Compound  Symmetry  Method  Remark  Energy relative to the composition-weighted average of Ba2HfTiS6 and Ba2HfZrS6 in their P4mm forms [meV per atom]
Ba4Hf2ZrTiS12  I4mm  TM  doubtful: the cell and its end members may not have kept one structure  3.870